Calculated properties

bare Ru(0001), phenol adsorbed, 1.01 nm² cell
functional: r2SCAN+rVV10
change in the cell's dipole moment on adsorption (positive if its positive end points outward): 0.64 e Å
ΔΦ: -1.18 eV
ZPE correction to E_ads: -0.07 eV
harmonic entropy change of adsorption, ΔS_ads(250 °C, 1 bar): -197 J/(mol K)

OH-terminated amorphous HfO2 (6.7 OH nm⁻²), pyrrole adsorbed, in-plane cell area 1.19 nm²
functional: r2SCAN+rVV10
remark: one patch of a glass that a learned potential made
change in the cell's dipole moment on adsorption (positive if its positive end points outward): 0.11 e Å
ZPE correction to E_ads: 0.05 eV
harmonic entropy change of adsorption, ΔS_ads(250 °C, 1 bar): -161 J/(mol K)

clean Cu(111), (cyclopentadienyl)tris(dimethylamido)hafnium adsorbed, in-plane cell area 0.88 nm²
functional: r2SCAN+rVV10
remark: crowded by its periodic images
change in the cell's dipole moment on adsorption (positive if its positive end points outward): 0.93 e Å
ΔΦ: -1.90 eV
ZPE correction to E_ads: 0.03 eV
harmonic entropy change of adsorption, ΔS_ads(250 °C, 1 bar): -258 J/(mol K)

a-Si3N4 with 4.3 NH2/nm² and 4.3 NH/nm², CF3C2H4SH adsorbed, in-plane cell area 1.16 nm²
functional: r2SCAN+rVV10
remark: one patch of a glass that a learned potential made; the slab has a lower form
change in the cell's dipole moment on adsorption (positive if its positive end points outward): -0.26 e Å
ZPE correction to E_ads: 0.03 eV
harmonic entropy change of adsorption, ΔS_ads(250 °C, 1 bar): -182 J/(mol K)

bare Mo(110), (diisopropylamino)silane adsorbed, 1.12 nm² cell
functional: r2SCAN+rVV10
change in the cell's dipole moment on adsorption (positive if its positive end points outward): 0.44 e Å
ΔΦ: -0.74 eV
ZPE correction to E_ads: -0.07 eV
harmonic entropy change of adsorption, ΔS_ads(250 °C, 1 bar): -201 J/(mol K)

OH-terminated a-MoO3 (4.1 OH/nm²) as a model for molybdenum native oxide, MoO2Br2 adsorbed, in-plane cell area 1.46 nm²
functional: r2SCAN+rVV10
remark: one patch of a glass that a learned potential made
change in the cell's dipole moment on adsorption (positive if its positive end points outward): 0.16 e Å
ZPE correction to E_ads: 0.04 eV
harmonic entropy change of adsorption, ΔS_ads(250 °C, 1 bar): -188 J/(mol K)

OH-terminated amorphous SiO2 (4.1 OH nm⁻²), butylamine adsorbed, in-plane cell area 1.45 nm²
functional: r2SCAN+rVV10
remark: one patch of a glass that a learned potential made; the slab has a lower form
change in the cell's dipole moment on adsorption (positive if its positive end points outward): 0.06 e Å
ZPE correction to E_ads: 0.03 eV
harmonic entropy change of adsorption, ΔS_ads(250 °C, 1 bar): -193 J/(mol K)

amorphous Al2O3 with 7.2 OH per nm², dimethylbis(methylcyclopentadienyl)hafnium adsorbed, 2.22 nm² cell
functional: r2SCAN+rVV10
remark: includes a surface proton's move; one patch of a glass that a learned potential made; the slab has a lower form
change in the cell's dipole moment on adsorption (positive if its positive end points outward): -0.28 e Å
ZPE correction to E_ads: 0.04 eV
harmonic entropy change of adsorption, ΔS_ads(250 °C, 1 bar): -193 J/(mol K)

hydroxylated monoclinic ZrO2(-111) with 4.5 bridging OH nm⁻², Hf(NO3)4 adsorbed, in-plane cell area 1.33 nm²
functional: r2SCAN+rVV10
remark: includes a rearrangement of the surface; the adsorbed molecule has a nearly broken bond
change in the cell's dipole moment on adsorption (positive if its positive end points outward): -0.77 e Å
ZPE correction to E_ads: 0.05 eV
harmonic entropy change of adsorption, ΔS_ads(250 °C, 1 bar): -230 J/(mol K)

clean TiN (100) facet, trichloro(propyl)silane adsorbed, in-plane cell area 1.16 nm²
functional: r2SCAN+rVV10
change in the cell's dipole moment on adsorption (positive if its positive end points outward): -0.39 e Å
ΔΦ: 0.58 eV
ZPE correction to E_ads: 0.02 eV
harmonic entropy change of adsorption, ΔS_ads(250 °C, 1 bar): -205 J/(mol K)

clean W(110), tris(tert-butoxy)(hydroxy)silane adsorbed, in-plane cell area 1.13 nm²
functional: r2SCAN+rVV10
remark: crowded by its periodic images; the adsorbed molecule has a nearly broken bond
change in the cell's dipole moment on adsorption (positive if its positive end points outward): 1.24 e Å
ΔΦ: -1.99 eV
ZPE correction to E_ads: -0.10 eV
harmonic entropy change of adsorption, ΔS_ads(250 °C, 1 bar): -249 J/(mol K)

NH2/NH3-terminated AlN(0001), with NH2 on 3/4 and NH3 on 1/4 of the topmost Al atoms, tetrakis(tert-butoxo)hafnium adsorbed, in-plane cell area 1.00 nm²
functional: r2SCAN+rVV10
remark: crowded by its periodic images; the polar slab has an unscreened field
change in the cell's dipole moment on adsorption (positive if its positive end points outward): -0.06 e Å
ZPE correction to E_ads: 0.03 eV
harmonic entropy change of adsorption, ΔS_ads(250 °C, 1 bar): -221 J/(mol K)